{"compound": "tetragonal FeMnSe2", "space_group": "P-4m2", "method": "LDA", "density of states within about 0.2 eV of the Fermi level [states/eV per atom]": 0.906, "mean Fermi velocity [10⁵ m/s]": 2.347, "spin polarisation near the Fermi level [%]": 4.20, "largest spin moment on one atom [μB]": 1.707}
{"compound": "tetragonal CoRuSc4", "space_group": "I422", "method": "GGA-PBEsol", "density of states within about 0.2 eV of the Fermi level [states/eV per atom]": 1.050}
{"compound": "cubic CuCo", "space_group": "Pm-3m", "method": "AM05", "density of states within about 0.2 eV of the Fermi level [states/eV per atom]": 0.897, "mean Fermi velocity [10⁵ m/s]": 3.217, "spin polarisation near the Fermi level [%]": -68.43, "largest spin moment on one atom [μB]": 1.420}
{"compound": "HfSnPtTe6", "space_group": "P3m1", "method": "SCAN+rVV10", "density of states within about 0.2 eV of the Fermi level [states/eV per atom]": 0.305}
{"compound": "tetragonal CdNiPtTi", "space_group": "I-4m2", "system": "on the lattice of TiPtNiZn", "method": "BEEF-vdW", "density of states within about 0.2 eV of the Fermi level [states/eV per atom]": 0.712, "mean Fermi velocity [10⁵ m/s]": 1.549, "largest spin moment on one atom [μB]": 0.000}
{"compound": "monoclinic Au4HfSc", "space_group": "C2/m", "system": "+1.5% shear strain between [001] and [010]", "method": "r2SCAN-L", "density of states within about 0.2 eV of the Fermi level [states/eV per atom]": 0.228}
{"compound": "rhombohedral ZnRu4Hf3", "space_group": "R-3m", "system": "+3% biaxial strain in the (0001) plane, other dimensions held", "method": "AM05", "density of states within about 0.2 eV of the Fermi level [states/eV per atom]": 0.554}
{"compound": "hexagonal NiTiGe", "space_group": "P-6m2", "method": "HSE06", "density of states within about 0.2 eV of the Fermi level [states/eV per atom]": 0.413, "mean Fermi velocity [10⁵ m/s]": 4.602, "shear modulus (Hill average) [GPa]": 84.00, "Young's modulus (Hill average) [GPa]": 216.7, "elastic constant C11 [GPa]": 324.4, "elastic constant C12 [GPa]": 137.1}
{"compound": "orthorhombic Pd4RuFe5", "space_group": "Cmmm", "system": "-1% biaxial strain in the (100) plane", "method": "GGA-PBEsol", "density of states within about 0.2 eV of the Fermi level [states/eV per atom]": 0.951, "spin polarisation near the Fermi level [%]": -11.41, "largest spin moment on one atom [μB]": 2.858, "energy relative to the unstrained cell [meV/atom]": 2.139, "mean in-plane stress, positive in tension [GPa]": -2.677}
{"compound": "LaCuCoP2", "space_group": "I-4m2", "method": "LDA", "density of states within about 0.2 eV of the Fermi level [states/eV per atom]": 0.520}
{"compound": "Ta2IrO6", "space_group": "P-3m1", "system": "on the lattice of Ru2IrO6", "method": "rMS-RPBEl", "density of states within about 0.2 eV of the Fermi level [states/eV per atom]": 0.571}
{"compound": "Co2Ni2AgAl5", "space_group": "P2/m", "system": "at 4 GPa", "method": "r2SCAN-L", "density of states within about 0.2 eV of the Fermi level [states/eV per atom]": 0.490}
{"compound": "orthorhombic AlPt2Mn", "space_group": "Cmmm", "system": "+2% biaxial strain in the (010) plane", "method": "WC", "remark": "not the ground state", "density of states within about 0.2 eV of the Fermi level [states/eV per atom]": 0.442, "mean Fermi velocity [10⁵ m/s]": 4.851, "spin polarisation near the Fermi level [%]": -4.67, "largest spin moment on one atom [μB]": 3.753}
{"compound": "hexagonal Au2Nb", "space_group": "P6/mmm", "system": "-4.5% biaxial strain in the (11-20) plane", "method": "rev-vdW-DF2", "density of states within about 0.2 eV of the Fermi level [states/eV per atom]": 0.329, "energy relative to the unstrained cell [meV/atom]": 96.23, "mean in-plane stress, positive in tension [GPa]": -22.29}
{"compound": "trigonal Nb2ZrHfN4", "space_group": "P3m1", "system": "on the lattice of HfZrRu2N4", "method": "mBEEF", "density of states within about 0.2 eV of the Fermi level [states/eV per atom]": 0.368}
{"compound": "cubic RuCr2", "space_group": "Fd-3m", "system": "at 3 GPa", "method": "LDA", "density of states within about 0.2 eV of the Fermi level [states/eV per atom]": 0.762}
{"compound": "orthorhombic ordered TaGa0.75Al0.25", "space_group": "Pmm2", "system": "+1.5% uniaxial strain along [001], other dimensions held", "method": "HISS+SOC", "density of states within about 0.2 eV of the Fermi level [states/eV per atom]": 0.150, "energy relative to the unstrained cell [meV/atom]": 3.681, "uniaxial stress, positive in tension [GPa]": 4.651}
{"compound": "tetragonal Zn5CoZr", "space_group": "P4/mmm", "system": "-0.8% biaxial strain in the (001) plane", "method": "GGA-PBEsol", "density of states within about 0.2 eV of the Fermi level [states/eV per atom]": 0.706, "energy relative to the unstrained cell [meV/atom]": 0.502, "mean in-plane stress, positive in tension [GPa]": -0.548}
{"compound": "V2Pd3", "space_group": "I4/mmm", "system": "-1.5% uniaxial strain along [110]", "method": "BLYP", "density of states within about 0.2 eV of the Fermi level [states/eV per atom]": 1.047}
{"compound": "1T-niobium diselenide", "system": "-1.2% uniaxial strain along [11-20]", "method": "GFN1-xTB (tight binding)", "density of states within about 0.2 eV of the Fermi level [states/eV per atom]": 1.197, "mean Fermi velocity [10⁵ m/s]": 2.105, "energy relative to the unstrained cell [meV/atom]": 0.252, "uniaxial stress, positive in tension [GPa]": -0.544}
{"compound": "VW3", "space_group": "Immm", "method": "GGA-PBEsol", "density of states within about 0.2 eV of the Fermi level [states/eV per atom]": 0.396, "mean Fermi velocity [10⁵ m/s]": 7.233}
{"compound": "PtNiF2", "space_group": "R-3m", "system": "+3.6% biaxial strain in the (0001) plane", "method": "mBEEF", "density of states within about 0.2 eV of the Fermi level [states/eV per atom]": 0.714, "mean Fermi velocity [10⁵ m/s]": 2.662, "spin polarisation near the Fermi level [%]": 2.57, "largest spin moment on one atom [μB]": 1.723}
{"compound": "trigonal Al2Ir3Mn", "space_group": "P-3m1", "method": "GGA-PBEsol", "density of states within about 0.2 eV of the Fermi level [states/eV per atom]": 0.362, "spin polarisation near the Fermi level [%]": 86.66, "shear modulus (Hill average) [GPa]": 120.7, "Young's modulus (Hill average) [GPa]": 312.0, "elastic constant C11 [GPa]": 432.8, "elastic constant C12 [GPa]": 176.6}
{"compound": "tetragonal Ru2LaSiP", "space_group": "I4mm", "system": "on the lattice of SrRu2SiP", "method": "TASK", "density of states within about 0.2 eV of the Fermi level [states/eV per atom]": 0.400}
{"compound": "cubic Mo5Ti3", "space_group": "Im-3m", "system": "on the lattice of V3Mo5", "method": "r2SCAN+rVV10", "density of states within about 0.2 eV of the Fermi level [states/eV per atom]": 1.158}
{"compound": "InBi", "space_group": "P4/nmm", "system": "-1.2% biaxial strain in the (100) plane", "method": "LDA", "remark": "doubtful", "density of states within about 0.2 eV of the Fermi level [states/eV per atom]": 0.273, "mean Fermi velocity [10⁵ m/s]": 6.032}
{"compound": "monoclinic Zr2In2Se3S3", "space_group": "Pm", "system": "+3% biaxial strain in the (001) plane", "method": "LDA", "density of states within about 0.2 eV of the Fermi level [states/eV per atom]": 0.657}
{"compound": "hexagonal In3AgIr2Y3", "space_group": "P-62m", "system": "at 2 GPa", "method": "EV93", "density of states within about 0.2 eV of the Fermi level [states/eV per atom]": 0.629}
{"compound": "tetragonal Pt5W", "space_group": "P4/mmm", "method": "vdW-DF3-opt1", "density of states within about 0.2 eV of the Fermi level [states/eV per atom]": 1.216}
{"compound": "orthorhombic Pt6GeSi2", "space_group": "Fmmm", "system": "+1.6% biaxial strain in the (001) plane, other dimensions held", "method": "r²SCAN", "density of states within about 0.2 eV of the Fermi level [states/eV per atom]": 0.253, "energy relative to the unstrained cell [meV/atom]": 12.16, "mean in-plane stress, positive in tension [GPa]": 7.497}
{"compound": "A15 PtV3", "system": "-2% biaxial strain in the (001) plane", "method": "r²SCAN", "density of states within about 0.2 eV of the Fermi level [states/eV per atom]": 1.310, "energy relative to the unstrained cell [meV/atom]": 17.18, "mean in-plane stress, positive in tension [GPa]": -10.52}
{"compound": "orthorhombic SnGe2C2", "space_group": "Imm2", "method": "MS0", "density of states within about 0.2 eV of the Fermi level [states/eV per atom]": 0.111}